DFT results

The reaction SnCl3* + H* → SnCl2* + HCl(g) (elimination from an adsorbed fragment; the group's Cl leaves with the other site's H) at two bonded surface atoms (Ge-SnCl3 and Ge-H) on Ge(110) surface with all other surface sites capped by H (1.36 nm² cell) was studied in HSE06-D3(BJ)//r2SCAN+rVV10 with a ωB97M-V cluster correction (remark: not checked against measurements; the path's product lies well above the lowest), where its reaction energy (to the separated products) equals 2.18 eV. Within optB88-vdW//rev-vdW-DF2, the reaction Ni(CH3NC(CH3)NCH2)* → Ni* + CH3NC(CH3)NCH2* on Ni/Si-terminated NiSi(010) (axes b < a < c) (remark: this method puts whole depositions too far uphill) is found to have a reaction energy (each species adsorbed separately) of -0.05 eV. Within optB88-vdW//rev-vdW-DF2, the reaction C2H6* → 2 CH3* on Al-terminated D023-ZrAl3(110) (remark: not checked against measurements) is found to have a reaction energy (each species adsorbed separately) of -0.01 eV. SiH₂I₂* → SiH₂I* + I* on the Si-terminated Mo₅Si₃(110) surface was studied in optB88-vdW//rev-vdW-DF2 (remark: not checked against measurements), where its reaction energy (each species adsorbed separately) equals -0.92 eV. the reaction CHCHO* → C2H2* + O* on Rh(100) was studied in optB88-vdW//rev-vdW-DF2 (remark: not checked against measurements), where its reaction energy (each species adsorbed separately) equals -0.32 eV. The reaction CH3* + H* → CH2* + H2(g) (elimination from an adsorbed fragment; the group's H leaves with the other site's H, and its C atom bonds to that site) at two bonded surface atoms (In-CH3 and N-H) on otherwise unpassivated InN(10-10) surface (1.61 nm² cell) was studied in r2SCAN+rVV10 (remark: not checked against measurements; other bonds change too), where its reaction energy (to the separated products) equals 2.17 eV, its reaction energy (to the adsorbed products, before desorption) equals 2.08 eV and its desorption energy of the gaseous product equals 0.09 eV. CH₃CH₂CH₂* dissociating to CH₃CHCH₂* + H* on Al/Cu-terminated η2-CuAl(001) (b < c < a) was studied in rev-vdW-DF2 (remark: not checked against measurements), where its reaction energy (each species adsorbed separately) equals 0.17 eV. The reaction Cl(g) + H* → HCl(g) (abstraction by a radical) at a surface Si atom on hydrogen-covered 4H-SiC(11-20) (1.07 nm² cell) was studied in r2SCAN+rVV10 (remark: not checked against measurements; other bonds change too), where its reaction energy (from the separated reactants to the separated products) equals -0.70 eV, its reaction energy (from the separated reactants to the adsorbed products, before desorption) equals -1.12 eV and its desorption energy of the gaseous product equals 0.42 eV. Within PBE0-D3(BJ) on r2SCAN+rVV10 geometries, the reaction Hf-O + NH3 → Hf-NH2 + H-O of one molecule with one Hf-O bond in amorphous Hf2Si2O5N2 (at one 2.33 Å bond picked as typical, with the attacked Hf bonded to 5 O and 2 N, and the leaving O to 1 Si and 2 Hf at angles of 87° and 108° to the bond) (remark: the same calculation in r2SCAN+rVV10 missed its lab check on reaction energies; a learned potential made the glass; other bonds change too; the search is unsure in glasses with a metal; the attacked bond doesn't fully break) is found to have a reaction energy (from the free gas and the empty glass, negative if favourable) of 0.79 eV. the reaction Ni(acac)2* + H* → Ni(acac)* + Hacac* on Al-terminated NiAl(100) (Hacac: acetylacetone (enol), acac: acetylacetonate) was studied in optB88-vdW//rev-vdW-DF2 (remark: this method puts whole depositions too far uphill), where its reaction energy (each species adsorbed separately) equals 0.08 eV. The etch step Cl(g) → Cl (on its neighbour Si), with none of the surface's bonds parted (the first reaction of Cl• near the Si-Si back bond of (*GeCl)(*Si)2SiCl) on Si0.5Ge0.5(100)-(2×1), with one Cl on each dimer atom (near the site: one Si atom starts bonded to Si at 2.35, Ge at 2.38, Ge at 2.40, Ge at 2.40 Å, 1.22 nm² cell) was studied in r2SCAN+rVV10 (remark: not checked against measurements; its electronic state is in doubt; one random arrangement of the alloy; without the halogen atom's spin-orbit coupling), where its reaction energy (from the separated reactants to the product) equals -1.81 eV. the decomposition of surface-bound CH₃O to surface-bound CH₃ and oxygen adatom on Ir(100) was studied in r2SCAN+rVV10//rev-vdW-DF2 (remark: not checked against measurements), where its reaction energy (each species adsorbed separately) equals -0.26 eV. the reaction Al(CH3)3* → Al(CH3)2* + CH3* on Al-terminated RuAl(100) precovered with 11.2 CO per nm² (1.07 nm² cell) was studied in RPBE//rev-vdW-DF2 (remark: this method puts whole depositions too far uphill; it may split as it lands; the layer rearranges into a higher form than its reference, and a lower one may exist; an adsorbed state may be short-lived), where its reaction energy (each species adsorbed separately) equals 4.36 eV. the reaction SiF2CH3* → SiFCH3* + F* on Co/Si-terminated CoSi2(110) was studied in rev-vdW-DF2 (remark: not checked against measurements), where its reaction energy (each species adsorbed separately) equals 0.26 eV. Within HSE06-D3(BJ)//r2SCAN+rVV10, the etch step (*Si)SiH3 + *Si-H → *Si-*Si + SiH4(g), where the two that stay were already bonded before the step (SiH4 leaving, with a neighbour's H; once the site has reacted with 2 H2) on (2×1)-reconstructed Si(100) carrying one H on every dimer atom (1.18 nm² cell) (remark: not checked against measurements; the atom is taken from another neighbour than the equation's) is found to have a reaction energy (to the separated products, at the best site found) of 1.81 eV. Within optB88-vdW//rev-vdW-DF2, adsorbed CH₃CNC(CH)CH₂ splitting into adsorbed CH₂C(CH)N and CH₃C on θ-CuAl₂(101) (Al/Cu-terminated) (remark: not checked against measurements) is found to have a reaction energy (each species adsorbed separately) of -0.60 eV. Within r2SCAN+rVV10//rev-vdW-DF2, the reaction Si3H8* → SiH3SiHSiH3* + H* on Si-terminated Mo3Si(110) precovered with 8.9 Cl per nm² (1.35 nm² cell) (remark: not checked against measurements; the layer rearranges into a higher form than its reference, and a lower one may exist) is found to have a reaction energy (each species adsorbed separately) of 0.30 eV. Within RPBE//rev-vdW-DF2, the reaction CH3OH* → CH3O* + H* on Ru(0001) precovered with 5.9 CO per nm² (1.02 nm² cell) (remark: not checked against measurements) is found to have a reaction energy (each species adsorbed separately) of -0.20 eV. The ligand transfer Cl* + Si(CH3)3(NMe2) → NMe2* + SiCl(CH3)3, which hands NMe2 to a top Hf atom (originally bonded to 4 O and 3 Cl) on chlorinated monoclinic HfO2(-111), with 9.2 Cl per nm² (1.31 nm² cell) was studied in rev-vdW-DF2//r2SCAN+rVV10 (remark: not checked against measurements; a far lower form of the product probably exists; includes the strain of a crowded layer; the product has a lower form), where its reaction energy (from the separated reactants to the separated products) equals 1.18 eV and its desorption energy of the gaseous product equals 0.31 eV. Within r2SCAN+rVV10//rev-vdW-DF2, the elementary step HfF₄* + H* → HfF₃* + HF* on HfSi(210) with Si termination (b < c < a setting) (remark: this method puts whole depositions too far uphill) is found to have a reaction energy (each species adsorbed separately) of 1.91 eV. Within r2SCAN+rVV10//rev-vdW-DF2, CH₃OH* + Cl* → CH₃O* + HCl* over Mo(321) at an Cl precoverage of 7.2 per nm² (1.11 nm² cell) (remark: not checked against measurements) is found to have a reaction energy (each species adsorbed separately) of 0.95 eV. Within optB88-vdW//rev-vdW-DF2, the reaction Si₃H₈* → SiH₃SiH₂* + SiH₃* on Si-terminated TaSi₂(10-12) precovered with 7.9 CH₃ per nm² (1.53 nm² cell) (remark: not checked against measurements; the surface itself rearranges; the layer rearranges into a lower form than its reference; an adsorbed state may be short-lived; it may split as it lands; the layer rearranges into a higher form than its reference, and a lower one may exist; the layer has a lower arrangement that the search missed) is found to have a reaction energy (each species adsorbed separately) of -0.61 eV. the reaction SiF2N(CH3)2* → SiFN(CH3)2* + F* on Mo/Si-terminated tetragonal MoSi2(110) was studied in r2SCAN+rVV10//rev-vdW-DF2 (remark: not checked against measurements), where its reaction energy (each species adsorbed separately) equals 0.67 eV. Mo(NH)I* → Mo(HI)N* on the Mo/N-terminated β-Mo₂N(001) surface was studied in optB88-vdW//rev-vdW-DF2 (remark: this method puts whole depositions too far uphill; the program warned about an electronic state), where its reaction energy (each species adsorbed separately) equals 2.19 eV. the reaction Al(CH3CH(CH2)CH3)2F* → Al(CH3CH(CH2)CH3)F* + CH3CH(CH2)CH3* on Al-terminated Ni2Al3(10-11) was studied in optB88-vdW//rev-vdW-DF2 (remark: this method puts whole depositions too far uphill), where its reaction energy (each species adsorbed separately) equals -0.12 eV. The etch step (*N)SiF3 + H2O(g) → *NH + SiF3(OH)(g) (H2O breaking the last Si-N back bond; once the site has reacted with 2 HF; the site also has a dative bond to *NH2) on β-Si₃N₄(10-10) (NH₂: 4.5 nm⁻², NH: 4.5 nm⁻²) (1.32 nm² cell) was studied in r2SCAN+rVV10 (remark: not checked against measurements; the by-product is still bonded), where its reaction energy (from the separated reactants to the adsorbed products, before desorption) equals -1.15 eV and its desorption energy of the gaseous product equals 1.09 eV. the decomposition of surface-bound SiH₂Br₂ to surface-bound SiHBr₂ and hydrogen adatom on W(110) was studied in optB88-vdW//rev-vdW-DF2 (remark: not checked against measurements), where its reaction energy (each species adsorbed separately) equals -0.35 eV. The reaction Sr-O + HCl → Sr-Cl + H-O of one molecule with one Sr-O bond in SrTiO₃ in non-crystalline form (at one 2.48 Å bond picked for a low transition state, with the attacked Sr bonded to 7 O, and the leaving O to 1 Ti and 3 Sr at angles of 96°, 98° and 156° to the bond) was studied in rev-vdW-DF2 on r2SCAN+rVV10 geometries (remark: the same calculation in r2SCAN+rVV10 missed its lab check on reaction energies; a learned potential made the glass; other bonds change too; the search is unsure in glasses with a metal; the molecule falls apart with no barrier; the attacked bond doesn't fully break), where its reaction energy (from the free gas and the empty glass, negative if favourable) equals -1.62 eV. Within PBE0-D3(BJ) on r2SCAN+rVV10 geometries, the reaction S-S + HBr → S-Br + H-S of one molecule with one S-S bond in amorphous GeS2 (at one 2.06 Å bond picked as typical, with the attacked S bonded to 2 S, and the leaving S to 1 S and 1 Ge at an angle of 96° to the bond) (remark: the same calculation in r2SCAN+rVV10 missed its lab check on reaction energies; a learned potential made the glass) is found to have a reaction energy (from the free gas and the empty glass, negative if favourable) of 0.66 eV. Within r2SCAN+rVV10//rev-vdW-DF2, the reaction Ta((CH3)3CN)(HN(CH3)2)(N(CH3)2)2(NH)* → Ta((CH3)3CN)(N(CH3)2)2(NH)* + HN(CH3)2* on N-terminated ε-TaN(10-11) (remark: this method puts whole depositions too far uphill) is found to have a reaction energy (each species adsorbed separately) of -1.75 eV. Within ωB97M-V//r2SCAN+rVV10, the ligand transfer F* + TiCl4 → Cl* + TiFCl3, which hands Cl to a top Y atom (originally bonded to 3 O and 3 F) on fluorinated bixbyite Y₂O₃(111) with 3.1 F/nm² (1.94 nm² cell) (remark: not checked against measurements; the ligand ends on another atom) is found to have a reaction energy (from the separated reactants to the separated products) of -0.68 eV. The ligand transfer F* + AlCl(CH3)2 → Cl* + AlF(CH3)2, which hands Cl to a top Zr atom (originally bonded to 5 F and 3 O; already with 1 Cl in place of as many F) on surface-fluorinated monoclinic ZrO₂(-111) (F coverage: 18.0 atoms/nm²) (1.33 nm² cell) was studied in RPBE//r2SCAN+rVV10 (remark: not checked against measurements; the ligand ends on another atom; the starting surface has a lower form; the surface is metastable, as it has a lower form), where its reaction energy (from the most strongly bound state found to the separated products) equals 0.52 eV.